Relaxed structures from a DFT study of interstitial O near the interface of orthorhombic Hf0.5Zr0.5O2(100) on amorphous Al2O3

They can include metastable forms and reference structures, such as a clean host or a free molecule. Learned potentials proposed many of the starting structures, and made any amorphous part.

A periodic cell (Al54Hf25O182Zr25, charge -1, net moment 1 μB), relaxed in r2SCAN:
286
Lattice="11.3069 0 0 0.0483 11.343 0 0 0 24.4208" pbc="T T T"
O 7.11 3.957 0.031
O 6.199 1.586 0.083
O 1.385 3.406 0.149
O 8.618 6.116 0.144
O 3.613 8.175 0.1
O 7.514 8.693 0.11
O 4.485 10.771 0.07
O 4.692 4.473 0.213
O 10.077 10.076 0.371
O 8.977 2.168 0.484
O 11.129 6.449 0.502
O 1.815 10.985 0.504
Zr 6.42 11.087 0.942
Zr 4.143 6.381 1.049
Zr 1.915 1.648 1.13
Zr 8.86 4.243 1.144
Zr 11.105 8.32 1.228
Hf 1.075 5.063 1.409
Hf 3.258 9.732 1.448
Hf 9.87 0.614 1.543
Hf 5.535 3.029 1.455
Hf 7.556 7.209 1.5
O 3.791 1.821 1.768
O 10.653 4.027 2.048
O 8.169 10.939 1.957
O 1.555 8.594 2.057
O 5.944 6.149 2.205
O 9.447 7.91 2.399
O 5.107 10.186 2.423
O 0.414 1.127 2.481
O 2.797 5.63 2.515
O 7.311 3.389 2.552
O 6.06 1.2 2.709
O 3.872 7.988 2.71
O 1.628 3.385 2.766
O 8.379 5.658 2.776
O 10.588 10.258 2.843
O 0.381 6.404 3.084
O 7.115 8.52 3.119
O 2.653 10.931 3.102
O 9.386 1.742 3.21
O 4.877 3.93 3.204
Zr 8.818 9.657 3.713
Zr 4.369 0.606 3.754
Zr 11.145 2.887 3.776
Zr 2.124 7.428 3.785
Zr 6.599 5.099 3.852
Hf 7.548 1.799 4.102
Hf 3.072 4.069 4.105
Hf 9.891 6.369 4.062
Hf 5.335 8.623 4.071
Hf 0.812 10.9 4.086
O 3.178 2.006 4.599
O 10.023 4.342 4.64
O 7.706 11.066 4.638
O 5.422 6.581 4.652
O 0.964 8.865 4.653
O 4.704 10.339 5.04
O 0.168 1.286 5.114
O 2.41 5.817 5.122
O 9.226 8.093 5.076
O 6.935 3.507 5.182
O 8.116 5.809 5.344
O 5.815 1.261 5.422
O 1.318 3.558 5.398
O 3.555 8.101 5.356
O 10.391 10.38 5.427
O 8.882 2.028 5.798
O 4.291 4.234 5.836
O 11.117 6.565 5.81
O 2.098 11.111 5.81
O 6.589 8.758 5.874
Zr 1.974 1.817 6.413
Zr 8.772 4.056 6.414
Zr 4.222 6.325 6.386
Zr 10.986 8.63 6.412
Zr 6.546 10.812 6.502
Hf 10.042 0.658 6.718
Hf 0.968 5.151 6.736
Hf 7.739 7.306 6.698
Hf 3.209 9.688 6.682
Hf 5.504 2.866 6.763
O 6.078 5.948 7.083
O 3.777 1.759 7.313
O 10.626 3.949 7.274
O 1.535 8.535 7.287
O 8.428 10.961 7.291
O 4.839 10.41 7.601
O 2.739 5.681 7.725
O 0.498 1.134 7.756
O 7.283 3.387 7.774
O 9.424 8.022 7.755
O 8.564 5.584 7.94
O 3.975 7.968 7.995
O 10.698 10.206 8.03
O 6.168 1.133 8.091
O 1.63 3.426 8.072
O 0.357 6.333 8.441
O 9.433 1.815 8.493
O 4.913 3.93 8.521
O 6.895 9.539 8.458
O 2.643 10.784 8.509
O 7.049 7.509 8.665
Zr 4.371 0.559 9.036
Zr 6.638 5.2 8.985
Zr 2.15 7.395 9.009
Zr 11.132 2.887 9.077
Zr 8.886 9.809 9.098
Hf 9.864 6.436 9.348
Hf 0.839 10.838 9.322
Hf 7.62 1.9 9.422
Hf 3.124 4.007 9.392
Hf 5.416 8.432 9.485
O 3.174 1.957 9.941
O 5.194 6.357 9.861
O 0.953 8.813 9.93
O 10.128 4.419 10.02
O 7.847 11.284 10.1
O 0.199 1.206 10.334
O 2.39 5.73 10.265
O 7.024 3.626 10.356
O 9.307 8.17 10.417
O 4.76 10.32 10.51
O 8.095 5.899 10.564
O 10.332 10.463 10.65
O 5.739 1.362 10.729
O 3.539 8.05 10.69
O 1.317 3.472 10.752
O 6.819 8.905 11.049
O 8.942 2.102 11.186
O 11.095 6.644 11.192
O 2.12 10.919 11.216
O 4.296 4.188 11.277
Zr 1.888 1.565 11.559
Zr 8.636 4.185 11.668
Zr 4.077 6.235 11.685
Zr 11.075 8.776 11.656
Zr 6.531 10.88 11.689
Hf 0.777 5.075 11.861
Hf 7.911 7.432 11.973
Hf 3.405 9.547 12.114
Hf 10.005 0.639 12.175
Hf 5.333 2.723 12.228
O 5.906 6.865 12.32
O 10.461 4.151 12.688
O 8.458 10.703 12.738
O 3.432 1.953 12.805
O 2.304 5.935 12.759
O 1.515 8.549 12.806
O 0.381 1.649 12.96
O 7.088 3.405 12.979
O 8.325 5.73 13.129
O 11.123 10.378 13.13
O 6.114 0.915 13.224
O 9.69 8.104 13.152
O 5.208 9.782 13.21
O 3.812 7.693 13.461
O 9.418 1.997 13.933
Al 5.632 7.827 13.882
O 7.4 8.264 13.851
O 2.879 10.458 13.906
Al 10.965 2.994 13.963
O 1.371 3.866 13.954
O 4.407 3.833 14.14
Al 2.096 7.179 14.066
Al 8.682 9.524 14.092
Al 2.901 2.911 14.209
Al 1.208 9.938 14.196
Al 7.905 2.751 14.375
O 0.307 6.389 14.509
Al 7.678 5.768 14.765
O 5.929 6.105 14.79
Al 10.178 7.372 14.763
Al 6.41 0.337 14.851
Al 4.226 9.958 15.004
Al 4.475 5.202 15.203
O 1.573 8.449 15.304
O 7.786 10.563 15.283
O 8.072 4.162 15.439
Al 0.962 4.969 15.416
O 2.757 5.84 15.38
O 10.03 9.069 15.43
O 6.986 1.829 15.508
O 5.279 8.534 15.498
O 2.401 2.107 15.591
O 10.795 3.885 15.609
O 0.78 10.996 15.645
O 8.92 6.617 15.759
O 5.073 11.33 15.816
Al 1.673 0.91 16.515
O 3.245 9.944 16.526
Al 11.028 9.978 16.596
Al 9.36 4.006 16.666
O 4.452 4.898 16.954
Al 6.123 8.157 17
Al 2.216 8.652 16.956
Al 8.225 10.309 16.972
Al 7.32 1.993 17.201
O 1.169 5.226 17.237
O 9.071 2.341 17.277
O 7.859 8.64 17.35
O 6.649 6.466 17.428
Al 2.924 5.67 17.467
O 9.827 10.918 17.457
Al 4.345 11.004 17.495
O 0.48 1.414 17.747
Al 8.556 6.893 17.684
O 7.309 0.301 17.764
O 3.091 7.391 17.777
O 0.726 9.184 17.825
O 2.787 0.624 17.872
O 6.439 3.22 17.932
Al 5.942 4.865 17.91
O 5.345 9.425 17.929
O 8.972 5.086 18.005
Al 10.123 1.226 18.184
O 10.335 7.155 18.259
Al 0.218 5.854 18.602
O 5.061 0.302 19.006
Al 1.642 1.093 19.178
O 3.107 5.352 19.296
Al 0.044 8.342 19.309
Al 6.891 0.104 19.474
O 1.213 7.001 19.496
Al 4.992 9.227 19.613
O 1.662 2.849 19.744
O 5.854 4.956 19.674
O 7.979 6.823 19.718
O 10.176 2.1 19.764
O 10.843 4.731 19.775
Al 3.055 7.245 19.761
O 3.213 9.211 19.834
O 4.986 7.488 19.867
Al 9.032 5.138 19.959
O 0.523 11.197 19.977
O 8.739 0.159 20.061
O 9.827 8.91 20.133
Al 3.04 3.888 20.237
O 4.436 2.841 20.311
O 8.114 3.697 20.313
Al 6.305 6.474 20.341
Al 4.439 1.088 20.443
O 6.789 1.633 20.362
Al 0.064 3.192 20.405
O 6.41 10.012 20.355
O 2.756 0.555 20.516
Al 6.263 3.384 20.452
Al 8.58 1.966 20.638
Al 2.05 10.248 20.745
Al 10.237 10.602 20.66
O 0.823 8.945 20.97
Al 8.906 7.704 21.144
O 9.313 5.994 21.563
O 3.035 7.174 21.797
O 2.504 4.298 21.928
O 5 0.302 21.959
O 7.74 8.711 22.039
O 0.199 2.751 22.111
O 6.421 6.259 22.074
Al 6.32 10.301 22.106
O 6.21 3.522 22.268
O 8.723 2.062 22.402
O 0.463 6.352 22.431
Al 0.273 8.111 22.406
O 2.78 10.098 22.41
O 10.298 10.574 22.409
O 5.293 8.895 22.548
Al 2.124 5.903 22.639
Al 3.59 8.555 22.798
Al 1.778 2.979 22.904
O 9.867 7.992 22.89
Al 3.636 0.144 23.099
Al 6.587 7.783 23.112
Al 10.055 5.996 23.292
O 2.726 1.604 23.369
Al 7.267 2.49 23.377
Al 10.173 2.462 23.42
Al 6.044 4.979 23.399
Al 8.846 9.588 23.405
O 7.438 10.876 23.374
O 10.03 4.219 23.763
O 0.818 8.935 23.825
Al 0.251 10.68 23.817
O 11.143 1.097 24.224
O 5.911 6.684 24.322
O 2.416 5.834 24.366

A periodic cell (Al54Hf25O182Zr25, charge -1, net moment 1 μB), relaxed in r2SCAN:
286
Lattice="11.3069 0 0 0.0483 11.343 0 0 0 24.4208" pbc="T T T"
O 7.1 3.968 0.037
O 6.184 1.589 0.074
O 8.598 6.127 0.135
O 3.589 8.183 0.097
O 7.483 8.693 0.105
O 4.475 10.762 0.075
O 1.378 3.404 0.152
O 4.67 4.462 0.208
O 10.067 10.073 0.39
O 8.941 2.168 0.474
O 11.114 6.441 0.491
O 1.802 10.993 0.511
Zr 4.131 6.385 1.033
Zr 6.408 11.1 0.954
Zr 1.893 1.65 1.141
Zr 8.857 4.254 1.14
Zr 11.077 8.304 1.232
Hf 5.511 3.027 1.438
Hf 1.073 5.058 1.407
Hf 3.232 9.74 1.447
Hf 7.58 7.239 1.508
Hf 9.837 0.593 1.581
O 3.777 1.789 1.773
O 8.131 10.922 1.964
O 10.652 4.04 2.061
O 1.512 8.635 2.071
O 5.957 6.18 2.169
O 9.404 7.951 2.376
O 0.406 1.122 2.494
O 7.285 3.435 2.542
O 2.785 5.629 2.511
O 5.084 10.19 2.45
O 6.058 1.222 2.699
O 3.824 7.987 2.68
O 1.634 3.391 2.775
O 8.389 5.664 2.761
O 10.5 10.314 2.93
O 0.365 6.418 3.048
O 2.65 10.92 3.128
O 9.382 1.815 3.187
O 4.87 3.893 3.199
O 7.071 8.466 3.228
Zr 4.364 0.621 3.734
Zr 11.154 2.88 3.781
Zr 6.579 5.12 3.821
Zr 2.088 7.424 3.787
Zr 8.736 9.646 3.862
Hf 9.906 6.33 4.048
Hf 7.558 1.912 4.077
Hf 3.087 4.101 4.12
Hf 5.24 8.567 4.053
Hf 0.791 10.871 4.097
O 5.123 6.368 4.502
O 3.167 2.005 4.592
O 0.91 8.858 4.634
O 7.764 11.291 4.601
O 9.992 4.322 4.659
O 9.406 8.026 5.014
O 0.156 1.258 5.125
O 2.385 5.817 5.136
O 4.809 10.351 5.12
O 6.923 3.574 5.212
O 8.061 5.864 5.339
O 3.431 8.155 5.32
O 5.783 1.356 5.376
O 1.304 3.537 5.4
O 10.337 10.368 5.496
O 8.871 2.076 5.838
O 11.163 6.516 5.815
O 2.139 11.07 5.824
O 4.255 4.228 5.893
O 7.538 9.282 5.85
O 5.905 8.083 5.972
Zr 1.983 1.778 6.388
Zr 8.756 4.117 6.424
Zr 4.262 6.393 6.38
Zr 11.013 8.599 6.407
Zr 6.553 11.021 6.419
Hf 10.003 0.652 6.743
Hf 1.009 5.136 6.729
Hf 7.697 7.382 6.728
Hf 3.313 9.688 6.738
Hf 5.499 2.918 6.775
O 6.083 5.991 7.239
O 3.8 1.687 7.297
O 10.601 3.996 7.313
O 1.561 8.59 7.297
O 8.333 11.033 7.45
O 0.494 1.112 7.742
O 2.777 5.679 7.728
O 7.308 3.395 7.8
O 9.531 7.967 7.779
O 5.106 10.225 7.805
O 8.471 5.687 7.999
O 3.925 7.973 8.007
O 10.666 10.211 8.049
O 6.15 1.187 8.058
O 1.646 3.397 8.058
O 9.458 1.816 8.523
O 0.398 6.301 8.46
O 7.166 8.475 8.485
O 2.717 10.785 8.509
O 4.916 3.906 8.561
Zr 2.144 7.395 9.005
Zr 4.402 0.591 9.057
Zr 11.145 2.889 9.065
Zr 6.636 5.133 9.05
Zr 8.871 9.721 9.071
Hf 9.902 6.414 9.35
Hf 0.849 10.823 9.294
Hf 7.647 1.843 9.414
Hf 3.107 4.015 9.38
Hf 5.394 8.59 9.417
O 5.374 6.538 9.827
O 3.191 1.966 9.945
O 0.944 8.815 9.924
O 10.1 4.39 10.019
O 7.728 11.172 10.012
O 0.217 1.19 10.319
O 2.445 5.737 10.263
O 7.033 3.559 10.39
O 9.31 8.124 10.435
O 4.75 10.336 10.535
O 8.077 5.888 10.564
O 10.314 10.444 10.639
O 5.741 1.346 10.73
O 1.328 3.483 10.744
O 3.534 8.069 10.68
O 6.782 8.892 11.037
O 8.916 2.026 11.189
O 4.375 4.241 11.246
O 11.134 6.623 11.198
O 2.122 10.909 11.209
Zr 1.896 1.551 11.549
Zr 8.652 4.169 11.672
Zr 4.115 6.28 11.651
Zr 11.078 8.766 11.654
Zr 6.533 10.87 11.715
Hf 0.815 5.067 11.896
Hf 7.897 7.425 11.971
Hf 3.409 9.547 12.125
Hf 10.027 0.616 12.177
Hf 5.365 2.743 12.211
O 5.924 6.834 12.356
O 10.477 4.125 12.679
O 8.463 10.687 12.723
O 3.45 1.976 12.772
O 2.363 5.931 12.755
O 1.522 8.54 12.806
O 0.404 1.637 12.956
O 7.113 3.408 12.992
O 8.348 5.722 13.123
O 9.692 8.094 13.146
O 11.13 10.361 13.128
O 6.134 0.931 13.226
O 5.216 9.804 13.222
O 3.831 7.712 13.454
O 7.401 8.266 13.846
O 9.44 1.977 13.931
O 1.387 3.873 13.932
Al 5.645 7.807 13.904
O 2.879 10.459 13.911
Al 10.984 2.977 13.964
O 4.428 3.814 14.145
Al 2.12 7.173 14.061
Al 8.692 9.514 14.088
Al 2.916 2.904 14.194
Al 1.212 9.924 14.202
Al 7.929 2.732 14.378
O 0.322 6.375 14.483
Al 7.698 5.744 14.763
O 5.948 6.09 14.808
Al 10.189 7.359 14.751
Al 6.414 0.335 14.85
Al 4.232 9.958 15.009
Al 4.489 5.185 15.205
O 1.59 8.434 15.304
O 7.794 10.557 15.274
O 8.107 4.144 15.438
Al 0.978 4.965 15.411
O 2.772 5.833 15.373
O 10.045 9.056 15.419
O 7.004 1.819 15.51
O 5.281 8.527 15.506
O 2.373 2.098 15.561
O 10.82 3.868 15.607
O 0.781 10.984 15.644
O 8.93 6.611 15.752
O 5.077 11.331 15.816
Al 1.664 0.907 16.513
O 3.25 9.944 16.53
Al 11.027 9.968 16.597
Al 9.385 3.983 16.675
O 4.454 4.889 16.957
Al 6.124 8.15 17.012
Al 2.224 8.65 16.959
Al 8.222 10.303 16.968
Al 7.334 1.988 17.202
O 1.176 5.233 17.231
O 9.084 2.324 17.293
O 7.862 8.632 17.342
O 6.654 6.459 17.435
Al 2.932 5.671 17.472
O 9.824 10.901 17.453
Al 4.348 11.009 17.497
Al 8.565 6.887 17.681
O 7.304 0.293 17.756
O 0.471 1.396 17.75
O 3.104 7.39 17.776
O 0.733 9.184 17.825
O 2.791 0.638 17.862
O 6.449 3.219 17.915
Al 5.945 4.858 17.911
O 5.351 9.428 17.934
O 8.998 5.081 17.999
Al 10.116 1.195 18.221
O 10.341 7.161 18.256
Al 0.223 5.859 18.6
O 5.061 0.308 19.008
Al 1.641 1.096 19.174
O 3.112 5.353 19.298
Al 0.046 8.346 19.311
Al 6.893 0.11 19.468
O 1.221 7.009 19.491
Al 5 9.231 19.619
O 1.669 2.852 19.741
O 5.854 4.947 19.673
O 7.991 6.82 19.709
O 10.19 2.119 19.775
O 10.857 4.742 19.783
Al 3.062 7.248 19.764
O 3.22 9.213 19.837
O 4.996 7.489 19.862
O 8.769 0.176 20.018
Al 9.044 5.142 19.96
O 0.52 11.198 19.977
O 9.826 8.912 20.136
Al 3.047 3.889 20.239
O 4.442 2.841 20.32
O 8.117 3.706 20.312
Al 6.315 6.469 20.329
Al 4.435 1.087 20.446
O 6.805 1.636 20.358
Al 0.077 3.204 20.417
O 6.421 10.022 20.357
O 2.754 0.555 20.509
Al 6.27 3.383 20.468
Al 8.592 1.98 20.635
Al 2.05 10.251 20.747
Al 10.242 10.601 20.666
O 0.82 8.95 20.973
Al 8.904 7.706 21.148
O 9.318 5.998 21.562
O 3.037 7.176 21.791
O 2.502 4.301 21.927
O 4.996 0.302 21.96
O 7.736 8.713 22.039
O 0.205 2.752 22.122
O 6.446 6.252 22.056
Al 6.318 10.305 22.11
O 6.222 3.514 22.276
O 8.732 2.061 22.397
O 0.46 6.362 22.425
Al 0.266 8.121 22.413
O 2.776 10.104 22.411
O 10.286 10.578 22.417
O 5.287 8.896 22.534
Al 2.119 5.91 22.631
Al 3.586 8.56 22.797
Al 1.784 2.983 22.91
O 9.859 7.997 22.896
Al 3.635 0.145 23.105
Al 6.575 7.775 23.099
Al 10.051 6 23.291
O 2.725 1.605 23.372
Al 7.293 2.489 23.404
Al 10.17 2.458 23.429
Al 6.037 4.978 23.392
Al 8.834 9.592 23.412
O 7.435 10.881 23.377
O 10.023 4.22 23.764
O 0.806 8.943 23.833
Al 0.234 10.684 23.836
O 11.122 1.097 24.25
O 5.854 6.673 24.275
O 2.404 5.836 24.358

A periodic cell (Al54Hf25O182Zr25), relaxed in r2SCAN:
286
Lattice="11.3069 0 0 0.0483 11.343 0 0 0 24.4208" pbc="T T T"
O 7.101 3.962 0.023
O 6.189 1.586 0.074
O 1.369 3.411 0.147
O 8.596 6.138 0.149
O 3.586 8.182 0.087
O 7.471 8.716 0.123
O 4.466 10.778 0.074
O 4.677 4.467 0.22
O 10.057 10.087 0.386
O 8.969 2.18 0.499
O 11.111 6.45 0.506
O 1.789 10.997 0.516
Zr 6.418 11.081 0.924
Zr 4.124 6.382 1.026
Zr 1.889 1.66 1.129
Zr 8.851 4.257 1.137
Zr 11.065 8.32 1.222
Hf 5.512 3.02 1.44
Hf 1.062 5.063 1.405
Hf 3.206 9.739 1.418
Hf 7.571 7.246 1.516
Hf 9.844 0.61 1.566
O 3.771 1.796 1.785
O 8.137 10.946 1.974
O 10.643 4.041 2.065
O 1.495 8.624 2.07
O 5.936 6.234 2.213
O 9.414 7.94 2.41
O 5.067 10.174 2.429
O 0.409 1.119 2.494
O 7.28 3.428 2.538
O 2.779 5.625 2.514
O 6.048 1.208 2.699
O 3.793 7.976 2.664
O 1.628 3.386 2.766
O 8.37 5.668 2.781
O 10.517 10.298 2.91
O 0.364 6.397 3.082
O 2.651 10.901 3.131
O 9.384 1.799 3.205
O 4.867 3.922 3.199
O 7.084 8.536 3.19
Zr 4.347 0.621 3.724
Zr 11.153 2.878 3.777
Zr 6.573 5.124 3.838
Zr 2.077 7.414 3.787
Zr 8.765 9.665 3.822
Hf 5.225 8.602 3.958
Hf 7.55 1.887 4.059
Hf 3.069 4.093 4.106
Hf 9.889 6.336 4.066
Hf 0.796 10.877 4.092
O 3.157 2.004 4.59
O 5.208 6.447 4.584
O 0.921 8.853 4.644
O 7.751 11.245 4.635
O 10.006 4.315 4.663
O 0.15 1.254 5.131
O 2.387 5.82 5.138
O 9.314 8.031 5.074
O 4.835 10.344 5.113
O 6.926 3.557 5.201
O 3.51 8.149 5.335
O 5.757 1.382 5.358
O 1.309 3.536 5.401
O 8.094 5.809 5.367
O 10.339 10.354 5.474
O 8.843 2.037 5.841
O 11.147 6.53 5.826
O 6.267 8.184 5.764
O 2.142 11.068 5.817
O 4.264 4.245 5.876
O 7.288 9.208 5.924
Zr 1.975 1.777 6.394
Zr 8.764 4.061 6.422
Zr 4.233 6.362 6.399
Zr 11.026 8.606 6.411
Zr 6.515 11.109 6.444
Hf 9.997 0.625 6.743
Hf 0.989 5.128 6.734
Hf 3.309 9.689 6.734
Hf 5.487 2.933 6.773
Hf 7.836 7.29 6.792
O 6.091 6.077 7.241
O 3.802 1.686 7.293
O 10.604 3.972 7.31
O 1.571 8.579 7.292
O 8.324 10.946 7.392
O 0.488 1.097 7.744
O 2.76 5.66 7.73
O 7.288 3.406 7.799
O 9.577 7.944 7.812
O 5.113 10.212 7.786
O 8.494 5.66 8.016
O 3.946 7.957 7.985
O 10.658 10.205 8.045
O 6.147 1.197 8.06
O 1.639 3.383 8.062
O 9.437 1.795 8.508
O 4.904 3.937 8.543
O 0.407 6.279 8.47
O 7.18 8.429 8.481
O 2.718 10.776 8.507
Zr 2.151 7.388 9.01
Zr 4.391 0.582 9.07
Zr 11.138 2.869 9.069
Zr 6.63 5.14 9.053
Zr 8.858 9.712 9.089
Hf 0.844 10.815 9.299
Hf 7.64 1.854 9.437
Hf 3.099 4.009 9.39
Hf 9.93 6.398 9.392
Hf 5.409 8.573 9.416
O 5.369 6.53 9.831
O 3.189 1.957 9.945
O 0.938 8.801 9.917
O 10.096 4.371 10.024
O 7.721 11.175 9.991
O 0.211 1.184 10.32
O 2.446 5.734 10.264
O 7.02 3.57 10.395
O 9.315 8.118 10.446
O 4.754 10.327 10.521
O 8.078 5.886 10.566
O 10.312 10.44 10.638
O 5.739 1.346 10.731
O 1.328 3.475 10.75
O 3.536 8.065 10.668
O 6.8 8.896 11.018
O 8.905 2.021 11.185
O 4.368 4.234 11.243
O 11.134 6.609 11.21
O 2.119 10.902 11.198
Zr 1.889 1.541 11.558
Zr 8.641 4.171 11.684
Zr 4.111 6.276 11.655
Zr 11.076 8.765 11.662
Zr 6.526 10.868 11.719
Hf 0.814 5.05 11.916
Hf 7.898 7.426 11.978
Hf 3.405 9.539 12.124
Hf 10.019 0.613 12.187
Hf 5.356 2.743 12.225
O 5.921 6.845 12.347
O 10.465 4.119 12.685
O 8.458 10.684 12.72
O 3.442 1.973 12.774
O 2.364 5.928 12.757
O 1.522 8.538 12.802
O 0.397 1.635 12.959
O 7.11 3.404 12.996
O 8.339 5.723 13.126
O 9.691 8.095 13.149
O 11.131 10.362 13.125
O 6.129 0.928 13.229
O 5.213 9.802 13.2
O 3.827 7.711 13.447
O 7.397 8.27 13.845
O 9.431 1.971 13.932
O 1.378 3.874 13.926
Al 5.639 7.808 13.901
O 2.877 10.458 13.904
Al 10.975 2.972 13.973
O 4.425 3.816 14.137
Al 2.117 7.17 14.064
Al 8.686 9.517 14.096
Al 2.909 2.908 14.195
Al 1.211 9.927 14.207
Al 7.924 2.735 14.388
O 0.32 6.374 14.479
Al 7.693 5.751 14.77
O 5.941 6.094 14.8
Al 10.192 7.365 14.757
Al 6.409 0.344 14.859
Al 4.223 9.961 15.012
Al 4.485 5.185 15.204
O 1.586 8.436 15.301
O 7.79 10.566 15.276
O 8.1 4.151 15.44
Al 0.973 4.965 15.415
O 2.767 5.83 15.369
O 10.043 9.065 15.418
O 6.988 1.831 15.518
O 5.275 8.534 15.498
O 2.364 2.109 15.562
O 10.814 3.869 15.608
O 0.777 10.99 15.643
O 8.93 6.616 15.752
O 5.068 11.335 15.813
Al 1.662 0.913 16.515
O 3.239 9.95 16.528
Al 11.021 9.978 16.6
Al 9.38 3.994 16.678
O 4.451 4.89 16.954
Al 6.119 8.155 17.006
Al 2.216 8.653 16.96
Al 8.216 10.311 16.972
Al 7.324 1.996 17.211
O 1.17 5.238 17.231
O 9.075 2.333 17.288
O 7.857 8.638 17.339
O 6.65 6.464 17.426
Al 2.928 5.671 17.473
O 9.818 10.912 17.457
Al 4.34 11.012 17.496
O 0.469 1.405 17.749
Al 8.559 6.894 17.683
O 7.298 0.3 17.761
O 3.098 7.392 17.773
O 0.725 9.188 17.824
O 2.788 0.644 17.864
O 6.442 3.222 17.941
Al 5.941 4.866 17.912
O 5.343 9.431 17.925
O 8.985 5.087 18.002
Al 10.114 1.21 18.21
O 10.334 7.165 18.258
Al 0.218 5.863 18.602
O 5.056 0.297 19.012
Al 1.637 1.102 19.176
O 3.105 5.357 19.296
Al 0.04 8.349 19.311
Al 6.891 0.109 19.474
O 1.214 7.013 19.492
Al 4.99 9.24 19.61
O 1.658 2.856 19.744
O 5.845 4.962 19.672
O 7.979 6.828 19.712
O 10.176 2.116 19.773
O 10.846 4.745 19.783
Al 3.056 7.252 19.76
O 3.211 9.219 19.835
O 4.985 7.499 19.863
O 8.751 0.174 20.039
Al 9.033 5.146 19.962
O 0.515 11.204 19.978
O 9.82 8.915 20.139
Al 3.038 3.892 20.235
O 4.433 2.844 20.304
O 8.109 3.709 20.317
Al 6.303 6.48 20.334
Al 4.432 1.093 20.441
O 6.792 1.638 20.362
Al 0.064 3.205 20.413
Al 6.258 3.388 20.443
O 6.418 10.014 20.354
O 2.75 0.562 20.515
Al 8.581 1.98 20.64
Al 2.043 10.256 20.744
Al 10.235 10.607 20.663
O 0.814 8.955 20.975
Al 8.894 7.711 21.143
O 9.309 6.007 21.566
O 3.03 7.177 21.789
O 2.496 4.303 21.926
O 4.997 0.307 21.957
O 0.19 2.759 22.12
O 6.43 6.264 22.064
O 7.734 8.717 22.051
Al 6.315 10.304 22.101
O 6.193 3.527 22.261
O 8.714 2.069 22.407
O 0.452 6.367 22.434
Al 0.261 8.126 22.412
O 2.771 10.108 22.411
O 10.278 10.581 22.416
O 5.285 8.902 22.544
Al 2.112 5.911 22.629
Al 3.582 8.562 22.784
Al 1.772 2.985 22.902
O 9.856 8.001 22.912
Al 3.632 0.153 23.093
Al 6.57 7.782 23.11
Al 10.044 6.01 23.29
O 2.717 1.61 23.378
Al 7.25 2.499 23.365
Al 10.16 2.469 23.429
Al 6.035 4.985 23.388
Al 8.834 9.598 23.404
O 7.429 10.886 23.373
O 10.017 4.232 23.768
O 0.802 8.952 23.833
Al 0.227 10.691 23.825
O 11.126 1.104 24.24
O 5.87 6.673 24.298
O 2.4 5.835 24.358
